Relaxed structures from a DFT study of these cases:
- C on O's site with added H near the interface of amorphous HfO2 on amorphous InGaZn4O7
- C on O's site near the interface of amorphous HfO2 on amorphous InGaZn4O7

They can include metastable forms and reference structures, such as a clean host or a free molecule. Learned potentials proposed many of the starting structures, and made any amorphous part.

A periodic cell (CGa11Hf40In11O156Zn44, charge +1, net moment 1 μB), relaxed in r2SCAN:
263
Lattice="11 0 0 0 11 0 0 0 26.5684" pbc="T T T"
O 4.351 8.574 0.183
O 10.929 7.132 0.594
In 1.468 2.5 0.819
O 2.848 6.457 0.801
O 9.692 9.524 0.836
O 6.754 8.93 0.927
Zn 0.166 10.773 1.009
Zn 7.399 7.093 1.133
O 6.23 5.537 1.32
Zn 5.892 1.776 1.398
O 1.14 4.444 1.43
Zn 2.836 8.388 1.483
O 5.156 10.96 1.519
O 1.829 9.971 1.632
In 7.952 10.502 1.578
O 10.867 1.548 1.964
Zn 4.526 6.031 2.001
Zn 3.333 0.076 2.189
Zn 10.177 8.067 2.157
O 7.786 1.419 2.347
O 2.608 1.91 2.51
O 5.4 3.252 2.522
Zn 5.514 9.117 2.527
O 8.935 4.073 2.667
Zn 6.967 4.314 2.678
Zn 1.759 5.617 2.719
Ga 9.321 2.305 2.764
O 8.545 7.215 2.787
O 4.216 7.759 2.928
Zn 0.994 1.723 3.649
O 3.473 5.343 3.621
O 7.082 9.879 3.56
In 3.813 3.167 3.785
O 0.381 6.291 3.915
O 10.383 9.082 3.944
O 4.062 10.573 3.994
In 9.133 5.636 4.104
Zn 5.895 0.218 4.361
Zn 8.256 8.64 4.444
O 10.073 1.807 4.468
O 7.154 4.883 4.594
Ga 3.681 7.005 4.685
O 2.277 8.354 4.779
Zn 10.316 10.868 4.828
Ga 0.494 7.907 4.852
O 5.176 2.021 4.986
O 1.943 3.148 4.975
O 1.354 0.273 5.209
Ga 2.852 10.063 5.219
Zn 6.519 3.32 5.433
Zn 1.062 4.938 5.467
O 8.413 7.139 5.651
O 5.166 7.39 5.695
O 10.144 4.782 5.861
O 8.911 10.327 6.038
Zn 9.663 2.897 6.13
Zn 6.583 6.116 6.072
O 2.541 6.037 6.179
Ga 1.625 1.834 6.279
O 6.152 10.848 6.366
O 7.834 2.396 6.723
O 0.156 7.708 6.666
Zn 5.474 9.005 6.718
Zn 4.908 1.338 6.774
O 5.401 4.415 6.803
O 3.586 9.747 6.907
Ga 7.788 0.495 6.964
O 0.223 2.397 7.26
Zn 3.672 4.95 7.303
In 9.497 6.392 7.321
O 3.034 1.389 7.351
Zn 9.882 9.323 7.388
Zn 1.929 7.436 7.554
O 7.617 5.54 7.929
C 0.385 10.334 8.137
O 1.455 9.637 8.319
In 6.652 3.678 8.4
O 6.311 8.37 8.371
Ga 3.028 10.783 8.403
O 5.346 2.032 8.534
Zn 0.577 3.774 8.649
O 8.053 0.254 8.746
O 10.715 5.475 8.739
O 2.572 4.194 8.793
O 9.248 8.21 8.879
O 3.197 7.185 8.989
Zn 3.412 2.503 9.238
Ga 0.325 0.953 9.302
Zn 4.606 8.418 9.469
In 6.8 6.534 9.595
O 4.295 10.351 9.688
O 2.17 0.928 9.801
O 10.587 2.53 9.846
In 7.555 9.449 9.83
O 5.32 5.003 9.942
Zn 5.653 0.89 10.037
Zn 8.46 1.479 10.301
O 7.404 3.2 10.396
In 3.255 5.593 10.385
Ga 10.299 5.902 10.452
In 10.658 8.95 10.507
O 10.267 10.957 10.517
O 8.457 6.143 10.902
O 0.554 7.177 10.923
O 6.021 8.037 10.872
O 4.239 2.167 11.021
O 6.99 0.116 11.129
Zn 5.629 3.566 11.358
O 8.794 8.974 11.571
In 3.256 10.988 11.557
Zn 8.456 4.287 11.678
O 10.46 4.568 11.728
Zn 10.82 2.619 11.776
O 1.554 9.769 11.854
O 2.312 4.593 12.007
O 3.712 6.893 12.12
Zn 2.062 7.948 12.107
O 9.074 1.719 12.303
Zn 9.299 10.77 12.28
Zn 2.814 2.694 12.391
Zn 8.263 7.4 12.566
Ga 5.145 7.989 12.604
O 4.714 9.794 12.588
O 1.067 1.833 12.972
Zn 6.373 10.835 12.968
Zn 0.57 5.441 13.097
O 5.146 4.074 13.165
O 3.715 1.002 13.417
O 6.526 7.053 13.435
O 8.177 4.164 13.594
Zn 3.485 5.192 13.562
O 1.356 7.143 13.718
Zn 0.992 10.904 13.69
O 6.54 1.661 13.814
O 10.177 10.012 13.848
Ga 8.264 2.332 13.891
O 9.536 6.691 13.877
Zn 6.468 5.122 14.023
Zn 10.722 8.159 14.315
O 7.142 9.619 14.295
O 2.96 3.265 14.382
O 10.928 4.289 14.646
Zn 4.064 10.306 14.598
Hf 4.803 2.281 14.683
O 4.504 8.246 14.702
O 2.159 9.766 14.841
Hf 1.156 2.729 14.988
O 9.301 1.545 15.19
Hf 9.271 5.29 15.349
O 3.086 5.799 15.411
Hf 2.554 7.752 15.375
Hf 8.729 10.355 15.374
Hf 6.497 7.875 15.532
O 0.972 0.899 15.613
O 7.262 5.931 15.641
O 4.74 0.711 16.001
O 5.109 3.807 16.025
O 0.625 7.943 16.123
O 8.458 8.373 16.113
O 8.19 3.784 16.236
O 7.518 0.479 16.553
O 10.25 10.017 16.604
O 1.849 3.349 16.814
Hf 1.304 10.301 16.863
O 5.332 6.566 17.01
O 5.855 9.112 17.013
Hf 3.385 4.694 17.105
O 9.801 6.043 17.141
Hf 8.721 2.087 17.223
O 2.886 8.784 17.152
Hf 6.587 4.723 17.384
Hf 10.088 8.051 17.455
Hf 5.82 0.083 17.662
O 1.936 0.713 18.084
O 10.237 3.525 18.064
Hf 4.439 7.928 18.184
O 10.129 1.035 18.299
O 7.219 2.86 18.326
O 2.951 6.246 18.346
Hf 0.895 2.32 18.51
O 4.86 4.269 18.494
O 0.331 9.387 18.626
O 7.655 5.823 18.752
O 8.739 8.653 18.922
O 7.455 0.268 19.015
O 4.697 9.882 18.958
O 5.067 1.488 19.209
O 2.279 3.8 19.25
Hf 9.541 5.117 19.188
O 0.266 6.844 19.343
Hf 9.326 10.602 19.557
O 5.584 7.412 19.842
Hf 4.155 3.224 20.08
Hf 1.812 5.661 20.113
Hf 7.17 1.971 20.314
Hf 7.621 7.674 20.29
O 8.62 3.623 20.372
Hf 1.029 8.751 20.373
O 0.594 1.985 20.508
O 2.359 10.297 20.541
Hf 4.321 10.955 20.555
O 10.912 4.671 20.746
O 2.697 7.553 20.686
O 8.945 1.1 20.852
O 8.942 6.391 20.942
O 10.838 10.317 21.046
O 5.867 3.406 21.104
O 3.297 1.657 21.167
O 3.552 4.997 21.215
O 8.304 9.496 21.288
O 6.124 0.5 21.436
Hf 9.976 2.722 21.557
Hf 4.65 7.348 21.688
Hf 1.552 0.7 21.813
O 4.664 9.419 21.895
O 10.913 7.959 22.077
O 6.671 7.957 22.169
O 1.367 5.908 22.357
Hf 10.178 5.873 22.468
O 7.82 2.507 22.671
O 5.708 5.861 22.684
Hf 6.543 10.013 22.717
Hf 9.829 9.843 22.829
O 10.814 1.119 22.938
O 1.704 3.238 22.954
Hf 6.508 4.04 22.968
O 1.647 9.688 22.975
O 10.261 3.91 23.193
Hf 2.931 4.656 23.162
O 8.245 5.464 23.444
O 3.539 7.236 23.406
Hf 1.513 7.702 23.45
O 4.594 3.446 23.623
O 8.237 10.852 23.569
O 2.358 0.968 23.751
O 8.802 8.236 23.79
Hf 7.066 7.049 24.109
O 5.686 0.558 24.235
Hf 0.5 2.437 24.465
O 10.947 6.693 24.52
O 6.017 8.86 24.52
Hf 7.721 1.482 24.648
O 10.77 9.637 24.7
Hf 4.041 1.847 24.837
Zn 9.084 4.108 24.878
O 2.461 5.612 24.936
O 7.14 3.551 24.973
Hf 1.824 10.408 24.954
O 9.51 2.053 25.101
O 5.549 6.101 25.296
O 2.117 8.386 25.293
Hf 3.851 7.118 25.52
O 2.36 2.876 25.562
Hf 9.82 8.091 25.635
O 10.919 4.081 25.704
O 3.627 10.984 25.768
O 8.175 6.973 25.912
O 0.807 0.842 26.018
Hf 5.523 10.146 26.072
O 7.232 0.381 26.327
Zn 5.88 4.377 26.278
Hf 0.98 5.628 26.336
O 5.064 2.586 26.369

A periodic cell (CGa11Hf40In11O156Zn44, charge +1, net moment 1 μB), relaxed in r2SCAN:
263
Lattice="11 0 0 0 11 0 0 0 26.5684" pbc="T T T"
O 4.381 8.599 0.141
O 2.952 6.456 0.646
O 10.958 7.093 0.554
In 1.48 2.472 0.865
O 6.781 8.946 0.882
O 9.721 9.468 0.885
Zn 7.35 7.086 1.098
Zn 0.166 10.753 1.056
O 6.182 5.533 1.311
Zn 5.9 1.763 1.414
Zn 2.829 8.338 1.408
O 1.302 4.445 1.474
O 5.152 10.95 1.537
O 1.833 9.917 1.591
In 7.987 10.489 1.564
Zn 4.421 5.986 1.932
O 10.872 1.535 2.039
Zn 3.32 0.01 2.194
Zn 10.19 7.905 2.18
O 7.796 1.405 2.32
O 2.622 1.812 2.503
Zn 5.535 9.106 2.451
O 5.407 3.222 2.564
O 8.906 4.081 2.676
Zn 6.935 4.342 2.674
Ga 9.306 2.315 2.763
O 8.441 7.221 2.775
O 4.229 7.784 2.853
Zn 1.482 5.137 3.221
O 3.468 5.389 3.591
O 7.028 9.903 3.558
In 3.742 3.182 3.718
O 0.127 6.466 3.672
Zn 0.988 1.786 3.766
O 10.269 9.115 3.956
In 9.071 5.663 4.105
O 3.975 10.551 4.064
Zn 5.793 0.187 4.372
O 1.723 3.487 4.437
Zn 8.189 8.619 4.388
O 9.952 1.818 4.505
Ga 3.674 7.026 4.539
O 7.103 4.885 4.606
O 2.208 8.286 4.698
Zn 10.121 10.887 4.718
Ga 0.403 7.896 4.81
O 5.067 2.041 4.995
O 1.25 0.244 5.163
Ga 2.729 9.999 5.213
Zn 6.388 3.355 5.426
O 8.326 7.171 5.667
O 5.052 7.352 5.713
Zn 1.029 4.569 5.913
O 10.056 4.865 5.86
O 8.781 10.404 6.048
Zn 9.546 2.981 6.08
Zn 6.548 6.132 6.083
O 2.37 5.956 6.254
O 5.965 10.829 6.402
O 0.127 7.834 6.638
Zn 4.729 1.373 6.749
O 7.744 2.411 6.734
Zn 5.379 8.959 6.729
Ga 1.146 1.144 6.818
O 5.363 4.475 6.854
Ga 7.625 0.503 6.966
O 0.395 2.798 6.963
O 3.289 9.438 6.958
In 9.49 6.473 7.312
Zn 9.9 9.451 7.318
O 2.922 1.159 7.39
Zn 3.69 5.181 7.416
Zn 2.062 7.617 7.364
O 7.629 5.528 7.947
C 0.363 10.599 7.964
O 6.316 8.33 8.347
In 6.619 3.667 8.393
O 5.269 2.034 8.504
Ga 2.935 10.604 8.472
O 1.244 9.703 8.622
Zn 0.651 3.828 8.684
O 10.67 5.478 8.723
O 7.774 0.282 8.772
O 9.296 8.301 8.808
O 2.612 4.167 8.865
O 3.318 7.047 8.855
Zn 3.409 2.455 9.269
Zn 4.633 8.334 9.475
Ga 0.375 0.947 9.557
In 6.797 6.49 9.6
O 4.283 10.261 9.675
O 10.69 2.587 9.837
In 7.596 9.394 9.832
Zn 5.715 0.759 9.868
O 2.193 0.905 9.906
O 5.336 4.968 9.98
Zn 8.359 1.407 10.393
O 7.407 3.172 10.382
In 3.267 5.58 10.412
Ga 10.315 5.919 10.441
In 10.768 8.972 10.361
O 10.161 10.959 10.487
O 8.47 6.143 10.884
O 0.591 7.177 10.891
O 6.066 8.017 10.867
O 4.257 2.105 11.048
O 6.959 0.058 11.152
Zn 5.636 3.489 11.37
O 8.888 8.929 11.522
In 3.325 10.982 11.59
Zn 8.451 4.293 11.653
O 10.463 4.589 11.724
Zn 10.789 2.662 11.813
O 1.561 9.795 11.832
O 2.332 4.59 12.033
O 3.714 6.945 12.048
Zn 2.048 7.971 12.122
O 9.085 1.676 12.315
Zn 9.337 10.7 12.303
Zn 2.818 2.674 12.385
Zn 8.304 7.403 12.557
Ga 5.166 7.973 12.61
O 4.747 9.775 12.598
O 1.067 1.825 12.945
Zn 6.39 10.828 12.999
Zn 0.569 5.444 13.109
O 5.154 4.061 13.165
O 6.562 7.044 13.419
O 3.721 0.969 13.456
O 8.185 4.141 13.562
Zn 3.483 5.135 13.599
O 1.383 7.127 13.719
Zn 1.022 10.884 13.685
O 6.553 1.656 13.823
Ga 8.282 2.317 13.909
O 9.567 6.67 13.865
O 10.206 9.986 13.872
Zn 6.485 5.114 14.001
Zn 10.744 8.136 14.34
O 7.189 9.606 14.294
O 2.962 3.231 14.377
O 10.929 4.259 14.624
Zn 4.084 10.28 14.624
Hf 4.813 2.265 14.697
O 4.535 8.215 14.688
O 2.182 9.724 14.819
Hf 1.155 2.698 14.983
O 9.339 1.535 15.196
Hf 9.28 5.269 15.34
O 3.1 5.77 15.414
Hf 2.582 7.726 15.384
Hf 8.765 10.329 15.404
Hf 6.528 7.863 15.54
O 1.008 0.858 15.584
O 7.274 5.912 15.623
O 4.758 0.698 16.013
O 5.103 3.791 16.033
O 0.659 7.908 16.131
O 8.488 8.349 16.123
O 8.191 3.757 16.208
O 7.543 0.47 16.554
O 10.291 9.984 16.626
O 1.84 3.324 16.799
Hf 1.34 10.283 16.865
O 5.37 6.58 17.004
O 5.879 9.115 17.01
Hf 3.38 4.665 17.122
O 9.814 6.018 17.115
O 2.927 8.795 17.131
Hf 8.735 2.083 17.234
Hf 6.601 4.725 17.381
Hf 10.143 8.012 17.489
Hf 5.842 0.083 17.672
O 1.948 0.711 18.078
O 10.242 3.513 18.062
Hf 4.464 7.931 18.184
O 10.152 1.022 18.296
O 7.24 2.876 18.33
O 2.962 6.255 18.311
Hf 0.901 2.313 18.516
O 4.878 4.285 18.493
O 0.41 9.351 18.63
O 7.68 5.824 18.733
O 8.778 8.666 18.922
O 7.476 0.291 19.018
O 4.71 9.892 18.96
O 5.083 1.501 19.204
O 2.301 3.817 19.208
Hf 9.563 5.119 19.186
O 0.233 6.797 19.276
Hf 9.336 10.614 19.576
O 5.622 7.425 19.825
Hf 4.175 3.241 20.082
Hf 1.814 5.675 20.088
Hf 7.192 1.996 20.326
Hf 7.652 7.693 20.291
O 8.637 3.639 20.385
Hf 1.075 8.8 20.401
O 0.615 2.004 20.514
O 2.727 7.568 20.623
O 2.384 10.333 20.572
Hf 4.346 10.981 20.557
O 10.93 4.668 20.746
O 8.965 1.125 20.854
O 8.958 6.399 20.939
O 10.856 10.35 21.048
O 5.88 3.423 21.108
O 3.321 1.684 21.177
O 3.552 4.998 21.189
O 8.328 9.517 21.285
O 6.146 0.522 21.437
Hf 9.997 2.744 21.574
Hf 4.676 7.368 21.667
Hf 1.57 0.739 21.845
O 4.694 9.438 21.88
O 10.935 7.973 22.058
O 6.695 7.975 22.158
O 1.387 5.928 22.312
Hf 10.193 5.89 22.475
O 5.722 5.876 22.647
O 7.83 2.526 22.671
Hf 6.571 10.03 22.714
Hf 9.87 9.86 22.85
O 10.825 1.144 22.955
O 1.707 3.229 22.954
Hf 6.52 4.062 22.978
O 1.606 9.709 22.988
Hf 2.929 4.658 23.135
O 10.279 3.934 23.213
O 8.253 5.474 23.437
O 3.552 7.285 23.358
Hf 1.52 7.696 23.459
O 4.601 3.469 23.633
O 8.263 10.872 23.565
O 2.368 0.978 23.776
O 8.822 8.253 23.784
Hf 7.094 7.066 24.093
O 5.701 0.578 24.237
Hf 0.511 2.463 24.502
O 10.947 6.706 24.476
O 6.024 8.873 24.502
Hf 7.739 1.498 24.652
O 10.764 9.661 24.739
Hf 4.045 1.872 24.857
Zn 9.113 4.139 24.907
O 2.447 5.666 24.852
O 7.164 3.566 24.976
Hf 1.823 10.421 24.98
O 9.524 2.079 25.118
O 5.588 6.1 25.258
O 2.135 8.408 25.282
Hf 3.904 7.153 25.458
O 2.369 2.899 25.591
Hf 9.845 8.075 25.642
O 10.954 4.099 25.745
O 3.637 0.011 25.778
O 8.189 6.97 25.904
O 0.809 0.854 26.058
Hf 5.537 10.172 26.055
O 7.252 0.391 26.325
Zn 5.892 4.383 26.267
O 5.087 2.59 26.384
Hf 1.088 5.612 26.405

A periodic cell (CGa11Hf40In11O156Zn44, charge +1, net moment 1 μB), relaxed in r2SCAN:
263
Lattice="11 0 0 0 11 0 0 0 26.5684" pbc="T T T"
O 4.394 8.607 0.128
O 2.964 6.461 0.641
O 10.969 7.098 0.558
In 1.489 2.478 0.866
O 6.798 8.954 0.868
O 9.732 9.473 0.888
Zn 7.36 7.091 1.095
Zn 0.176 10.759 1.053
O 6.191 5.536 1.308
Zn 5.903 1.771 1.416
Zn 2.836 8.348 1.381
O 1.322 4.452 1.478
O 5.159 10.956 1.532
O 1.843 9.923 1.587
In 7.999 10.5 1.558
Zn 4.424 5.976 1.921
O 10.881 1.541 2.037
Zn 3.328 0.011 2.2
Zn 10.2 7.911 2.187
O 7.801 1.414 2.314
Zn 5.554 9.119 2.431
O 2.629 1.814 2.506
O 5.406 3.233 2.564
O 8.912 4.083 2.677
Zn 6.942 4.344 2.669
Ga 9.314 2.317 2.761
O 8.448 7.226 2.774
O 4.253 7.794 2.82
Zn 1.492 5.141 3.23
O 3.475 5.408 3.604
O 7.04 9.908 3.551
In 3.745 3.185 3.723
O 0.131 6.457 3.685
Zn 0.995 1.783 3.768
O 10.288 9.105 3.963
In 9.069 5.666 4.106
O 3.977 10.531 4.065
Zn 5.793 0.172 4.377
O 1.729 3.487 4.442
Zn 8.197 8.624 4.393
O 9.957 1.81 4.502
Ga 3.718 7.068 4.494
O 7.101 4.88 4.604
O 2.225 8.268 4.707
Zn 10.132 10.879 4.721
Ga 0.416 7.882 4.824
O 5.064 2.027 4.991
O 1.257 0.24 5.165
Ga 2.733 9.99 5.225
Zn 6.399 3.335 5.408
O 8.324 7.171 5.666
O 5.061 7.356 5.707
Zn 0.99 4.548 5.918
O 10.029 4.853 5.864
O 8.783 10.394 6.044
Zn 9.535 2.965 6.078
Zn 6.545 6.125 6.079
O 2.313 5.909 6.331
O 5.966 10.821 6.404
O 0.127 7.827 6.649
O 7.738 2.4 6.729
Ga 1.145 1.137 6.822
Zn 4.731 1.364 6.752
O 5.361 4.441 6.831
Zn 5.365 8.955 6.75
Ga 7.626 0.491 6.967
O 0.381 2.786 6.965
O 3.298 9.444 6.966
Zn 3.648 5.021 7.333
In 9.479 6.47 7.316
Zn 9.899 9.445 7.324
O 2.921 1.162 7.398
Zn 2.042 7.569 7.424
O 7.605 5.532 7.937
C 0.36 10.597 7.965
In 6.617 3.664 8.389
O 6.3 8.333 8.367
O 5.268 2.034 8.505
Ga 2.934 10.6 8.477
O 1.24 9.705 8.625
Zn 0.637 3.822 8.687
O 10.655 5.472 8.727
O 7.783 0.279 8.772
O 9.293 8.296 8.813
O 2.605 4.15 8.86
O 3.238 7.147 8.966
Zn 3.404 2.442 9.279
Zn 4.626 8.359 9.518
Ga 0.368 0.944 9.56
In 6.779 6.494 9.601
O 4.286 10.288 9.684
O 10.673 2.581 9.838
In 7.596 9.394 9.839
Zn 5.714 0.771 9.882
O 2.183 0.905 9.915
O 5.321 4.97 9.964
Zn 8.364 1.412 10.389
O 7.4 3.174 10.379
In 3.255 5.588 10.395
Ga 10.297 5.916 10.445
In 10.772 8.968 10.373
O 10.159 10.954 10.492
O 8.453 6.138 10.884
O 0.57 7.167 10.912
O 6.063 8.015 10.886
O 4.257 2.106 11.052
O 6.965 0.06 11.154
Zn 5.629 3.501 11.365
O 8.885 8.926 11.526
In 3.316 10.984 11.597
Zn 8.44 4.29 11.659
O 10.45 4.585 11.726
Zn 10.787 2.663 11.816
O 1.564 9.78 11.827
O 2.32 4.59 12.012
O 3.723 6.911 12.095
Zn 2.058 7.957 12.116
O 9.082 1.679 12.315
Zn 9.326 10.7 12.303
Zn 2.817 2.684 12.382
Zn 8.297 7.401 12.56
Ga 5.163 7.973 12.631
O 4.742 9.775 12.598
O 1.069 1.826 12.945
Zn 6.385 10.829 12.999
Zn 0.561 5.451 13.102
O 5.156 4.066 13.16
O 6.563 7.044 13.434
O 3.719 0.972 13.461
O 8.182 4.143 13.569
Zn 3.489 5.168 13.567
O 1.382 7.131 13.719
Zn 1.018 10.891 13.69
O 6.551 1.658 13.821
Ga 8.28 2.318 13.91
O 9.567 6.672 13.865
O 10.206 9.991 13.869
Zn 6.481 5.112 14.015
Zn 10.745 8.14 14.335
O 7.191 9.61 14.293
O 2.966 3.248 14.367
O 10.933 4.264 14.623
Zn 4.084 10.288 14.63
Hf 4.813 2.274 14.692
O 4.538 8.228 14.695
O 2.18 9.732 14.821
Hf 1.165 2.709 14.981
O 9.338 1.535 15.196
Hf 9.285 5.272 15.343
O 3.11 5.779 15.404
Hf 2.581 7.732 15.383
Hf 8.766 10.334 15.402
Hf 6.532 7.866 15.545
O 1.01 0.871 15.588
O 7.281 5.915 15.631
O 4.761 0.709 16.015
O 5.115 3.801 16.027
O 0.66 7.91 16.13
O 8.491 8.354 16.124
O 8.2 3.76 16.212
O 7.545 0.474 16.552
O 10.295 9.989 16.621
O 1.852 3.333 16.797
Hf 1.342 10.293 16.866
O 5.372 6.585 17.005
O 5.882 9.121 17.012
Hf 3.391 4.676 17.109
O 9.819 6.023 17.119
O 2.926 8.802 17.133
Hf 8.739 2.083 17.235
Hf 6.609 4.729 17.384
Hf 10.146 8.02 17.486
Hf 5.845 0.09 17.671
O 1.956 0.718 18.078
O 10.25 3.518 18.064
Hf 4.465 7.938 18.183
O 10.16 1.026 18.293
O 7.247 2.882 18.332
O 2.965 6.259 18.305
Hf 0.91 2.32 18.515
O 4.883 4.288 18.488
O 0.408 9.363 18.631
O 7.686 5.832 18.738
O 8.781 8.673 18.92
O 7.485 0.3 19.014
O 4.713 9.898 18.96
O 5.089 1.506 19.203
O 2.305 3.82 19.212
Hf 9.569 5.124 19.186
O 0.244 6.81 19.28
Hf 9.345 10.619 19.575
O 5.627 7.43 19.822
Hf 4.18 3.245 20.078
Hf 1.824 5.681 20.084
Hf 7.199 2.001 20.326
Hf 7.659 7.694 20.285
O 8.644 3.646 20.385
Hf 1.08 8.801 20.396
O 0.621 2.008 20.513
O 2.738 7.575 20.614
O 2.39 10.335 20.572
Hf 4.352 10.986 20.557
O 10.938 4.675 20.745
O 8.974 1.131 20.852
O 8.969 6.406 20.936
O 10.864 10.353 21.048
O 5.886 3.428 21.106
O 3.327 1.689 21.176
O 3.562 5.006 21.186
O 8.335 9.522 21.285
O 6.154 0.526 21.434
Hf 10.005 2.749 21.573
Hf 4.684 7.373 21.663
Hf 1.576 0.742 21.842
O 4.705 9.442 21.877
O 10.943 7.979 22.059
O 6.705 7.976 22.153
O 1.396 5.936 22.31
Hf 10.203 5.895 22.471
O 5.728 5.882 22.647
O 7.838 2.531 22.668
Hf 6.585 10.031 22.705
Hf 9.88 9.864 22.85
O 10.833 1.149 22.954
O 1.716 3.238 22.954
Hf 6.528 4.067 22.974
O 1.614 9.715 22.991
Hf 2.939 4.667 23.132
O 10.289 3.94 23.213
O 8.261 5.48 23.431
O 3.558 7.294 23.355
Hf 1.526 7.702 23.461
O 4.61 3.476 23.632
O 8.272 10.877 23.563
O 2.374 0.986 23.776
O 8.831 8.259 23.785
Hf 7.105 7.071 24.09
O 5.71 0.587 24.235
Hf 0.52 2.469 24.501
O 10.955 6.71 24.478
O 6.036 8.88 24.495
Hf 7.748 1.505 24.647
O 10.772 9.665 24.741
O 2.455 5.673 24.849
Hf 4.053 1.879 24.855
Zn 9.123 4.145 24.905
O 7.173 3.572 24.972
Hf 1.832 10.427 24.98
O 9.533 2.086 25.116
O 5.598 6.106 25.256
O 2.143 8.414 25.285
Hf 3.916 7.158 25.45
O 2.378 2.906 25.593
Hf 9.854 8.079 25.643
O 10.964 4.104 25.748
O 3.646 0.018 25.774
O 8.2 6.97 25.902
Hf 5.549 10.181 26.044
O 0.817 0.86 26.058
O 7.262 0.399 26.32
Zn 5.903 4.388 26.261
O 5.094 2.597 26.384
Hf 1.098 5.616 26.406
